Calculated properties

Within DFT (PBEsol), lead zirconium oxide (Pb4Zr3O10) (space group I4/mmm) is found to have a mean electron mass of 0.39 m_e.
CCl3F3Si (space group C2/m) was studied in r²SCAN+SOC (remark: doubtful), where its mean electron mass equals 2.16 m_e.
aluminum gallium phosphide (Al4GaP5) (space group I-4) (on the lattice of Al4GaAs5) was studied in PBEsol+D3 (remark: doubtful), where its mean electron mass equals 0.35 m_e.
Within GLLB-SC, S (space group P3_221) (at 1 GPa) is found to have a mean electron mass of 0.80 m_e.
Within SCAN+rVV10, Cd3Zn3S2Te4 (space group P3m1) is found to have a mean electron mass of 0.10 m_e.
Within DFT-LDA, strontium tantalum oxide (SrTa2O6) (space group P4/mmm) (remark: doubtful) is found to have a mean electron mass of 0.38 m_e.
calcium magnesium titanium oxide (CaMgTi4O10) (space group Amm2) (+0.5% uniaxial strain along [001]) was studied in hybrid DFT (HSE06) (remark: doubtful), where its mean electron mass equals 1.27 m_e.
Within r²SCAN+D3(BJ), C2H6Zn (space group P2_1/c) (at 1 GPa) (remark: doubtful) is found to have a mean electron mass of 1.78 m_e.